Calculated properties

- InGaZnO<sub>4</sub> in a low-density amorphous state at 5.53 g/cm³, O atom (bonded to 2 In and 1 Zn; 2.02 Å from the defect) at an O vacancy (charge 0; the missing O was bonded to 3 In and 1 Zn; nearest metals In at 1.7 Å, Zn at 2.0 Å, In at 2.5 Å, In at 2.9 Å and In at 2.9 Å): LAK on r2SCAN geometries (remark: such values missed their lab check; a learned potential made the glass) ¹⁷O quadrupolar coupling constant C_Q 4.14 MHz